Formula  Symmetry  Functional  Result
Sc$_3$Cu$_2$Ga  P4/mmm  r2SCAN  electric field gradient V$_{zz}$ at Cu 0.94 ×10²¹ V/m²; (V$_{xx}$ − V$_{yy}$)/V$_{zz}$ at the Cu site 0.00; magnitude of the Cu quadrupole coupling constant 4.97 MHz; highest zero-field quadrupole resonance frequency of the Cu nuclei 2.49 MHz; electric field gradient V$_{zz}$ at Ga -3.37 ×10²¹ V/m²; (V$_{xx}$ − V$_{yy}$)/V$_{zz}$ at the Ga site 0.00
LaPdCrO$_6$  P$\bar{3}$1c  r2SCAN  electric field gradient V$_{zz}$ at La -5.65 ×10²¹ V/m²; (V$_{xx}$ − V$_{yy}$)/V$_{zz}$ at the La site 0.00; magnitude of the La quadrupole coupling constant 28.1 MHz; highest zero-field quadrupole resonance frequency of the La nuclei 6.03 MHz; electric field gradient V$_{zz}$ at Cr -7.84 ×10²¹ V/m²; (V$_{xx}$ − V$_{yy}$)/V$_{zz}$ at the Cr site 0.00
CeInSn2Br8  P2/m  r²SCAN+U  electric field gradient V$_{zz}$ at In -2.15 ×10²¹ V/m²; (V$_{xx}$ − V$_{yy}$)/V$_{zz}$ at the In site 0.63; magnitude of the In quadrupole coupling constant 40.1 MHz; highest zero-field quadrupole resonance frequency of the In nuclei 6.46 MHz; electric field gradient V$_{zz}$ at Sn -4.10 ×10²¹ V/m²; (V$_{xx}$ − V$_{yy}$)/V$_{zz}$ at the Sn site 0.32
TlCuGaF6  C2  r²SCAN+U  electric field gradient V$_{zz}$ at Ga 2.51 ×10²¹ V/m²; (V$_{xx}$ − V$_{yy}$)/V$_{zz}$ at the Ga site 0.63; magnitude of the Ga quadrupole coupling constant 10.4 MHz; highest zero-field quadrupole resonance frequency of the Ga nuclei 5.52 MHz
Ti$_3$NbCo  C2/m  r2SCAN  electric field gradient V$_{zz}$ at Nb 2.85 ×10²¹ V/m²; (V$_{xx}$ − V$_{yy}$)/V$_{zz}$ at the Nb site 0.74; magnitude of the Nb quadrupole coupling constant 22.1 MHz; highest zero-field quadrupole resonance frequency of the Nb nuclei 3.51 MHz; electric field gradient V$_{zz}$ at Co -1.40 ×10²¹ V/m²; (V$_{xx}$ − V$_{yy}$)/V$_{zz}$ at the Co site 1
CaBi$_2$Se$_4$  R$\bar{3}$m  r²SCAN+rVV10  electric field gradient V$_{zz}$ at Ca -0.137 ×10²¹ V/m²; (V$_{xx}$ − V$_{yy}$)/V$_{zz}$ at the Ca site 0.00; magnitude of the Ca quadrupole coupling constant 0.136 MHz; highest zero-field quadrupole resonance frequency of the Ca nuclei 0.029 MHz; electric field gradient V$_{zz}$ at Bi 2.91 ×10²¹ V/m²; (V$_{xx}$ − V$_{yy}$)/V$_{zz}$ at the Bi site 0.00
La$_2$ZnAl$_7$  P4mm  r2SCAN  electric field gradient V$_{zz}$ at Zn 0.46 ×10²¹ V/m²; (V$_{xx}$ − V$_{yy}$)/V$_{zz}$ at the Zn site 0.00; magnitude of the Zn quadrupole coupling constant 1.37 MHz; highest zero-field quadrupole resonance frequency of the Zn nuclei 0.410 MHz
YMgInSn  Pmmm  r2SCAN  electric field gradient V$_{zz}$ at In -14.2 ×10²¹ V/m²; (V$_{xx}$ − V$_{yy}$)/V$_{zz}$ at the In site 0.63; magnitude of the In quadrupole coupling constant 266 MHz; highest zero-field quadrupole resonance frequency of the In nuclei 42.8 MHz; electric field gradient V$_{zz}$ at Sn 18.2 ×10²¹ V/m²; (V$_{xx}$ − V$_{yy}$)/V$_{zz}$ at the Sn site 0.60
Y$_3$Ag$_2$In$_4$  C2/m  r2SCAN  electric field gradient V$_{zz}$ at Ag 11.8 ×10²¹ V/m²; (V$_{xx}$ − V$_{yy}$)/V$_{zz}$ at the Ag site 0.12
BaPtGe$_2$Si  I4mm  r2SCAN  electric field gradient V$_{zz}$ at Ba 4.17 ×10²¹ V/m²; (V$_{xx}$ − V$_{yy}$)/V$_{zz}$ at the Ba site 0.00; magnitude of the Ba quadrupole coupling constant 23.8 MHz; highest zero-field quadrupole resonance frequency of the Ba nuclei 11.9 MHz; electric field gradient V$_{zz}$ at Ge 10.3 ×10²¹ V/m²; (V$_{xx}$ − V$_{yy}$)/V$_{zz}$ at the Ge site 0.60
SrAuSn$_2$  P2$_1$/m  r2SCAN  electric field gradient V$_{zz}$ at Sr 2.14 ×10²¹ V/m²; (V$_{xx}$ − V$_{yy}$)/V$_{zz}$ at the Sr site 0.77; magnitude of the Sr quadrupole coupling constant 15.8 MHz; highest zero-field quadrupole resonance frequency of the Sr nuclei 2.50 MHz
Ta$_2$Co$_3$Si  P6$_3$/mmc  r2SCAN  electric field gradient V$_{zz}$ at Ta -3.73 ×10²¹ V/m²; (V$_{xx}$ − V$_{yy}$)/V$_{zz}$ at the Ta site 0.00; magnitude of the Ta quadrupole coupling constant 286 MHz; highest zero-field quadrupole resonance frequency of the Ta nuclei 61.2 MHz; electric field gradient V$_{zz}$ at Co -1.29 ×10²¹ V/m²; (V$_{xx}$ − V$_{yy}$)/V$_{zz}$ at the Co site 0.86
C$_{18}$H$_{14}$N$_2$O$_2$S$_2$  P2$_1$/c  r²SCAN+rVV10  electric field gradient V$_{zz}$ at O 16.9 ×10²¹ V/m²; (V$_{xx}$ − V$_{yy}$)/V$_{zz}$ at the O site 0.66; magnitude of the O quadrupole coupling constant 10.5 MHz; highest zero-field quadrupole resonance frequency of the O nuclei 2.93 MHz; electric field gradient V$_{zz}$ at N -7.56 ×10²¹ V/m²; (V$_{xx}$ − V$_{yy}$)/V$_{zz}$ at the N site 0.22
LaAu4Al8Si  I4/mmm  r2SCAN  electric field gradient V$_{zz}$ at La 10.9 ×10²¹ V/m²; (V$_{xx}$ − V$_{yy}$)/V$_{zz}$ at the La site 0.00; magnitude of the La quadrupole coupling constant 54.3 MHz; highest zero-field quadrupole resonance frequency of the La nuclei 11.6 MHz; electric field gradient V$_{zz}$ at Si -0.64 ×10²¹ V/m²; (V$_{xx}$ − V$_{yy}$)/V$_{zz}$ at the Si site 0.00
Mn$_4$GaSiC$_2$  P$\bar{6}$m2  r2SCAN  electric field gradient V$_{zz}$ at Ga -9.53 ×10²¹ V/m²; (V$_{xx}$ − V$_{yy}$)/V$_{zz}$ at the Ga site 0.00; magnitude of the Ga quadrupole coupling constant 39.4 MHz; highest zero-field quadrupole resonance frequency of the Ga nuclei 19.7 MHz; electric field gradient V$_{zz}$ at Si -6.25 ×10²¹ V/m²; (V$_{xx}$ − V$_{yy}$)/V$_{zz}$ at the Si site 0.00
CsBi(SO$_4$)$_2$  R$\bar{3}$  r2SCAN  electric field gradient V$_{zz}$ at Cs 6.25 ×10²¹ V/m²; (V$_{xx}$ − V$_{yy}$)/V$_{zz}$ at the Cs site 0.00; magnitude of the Cs quadrupole coupling constant 0.518 MHz; highest zero-field quadrupole resonance frequency of the Cs nuclei 0.111 MHz; electric field gradient V$_{zz}$ at Bi -1.88 ×10²¹ V/m²; (V$_{xx}$ − V$_{yy}$)/V$_{zz}$ at the Bi site 0.00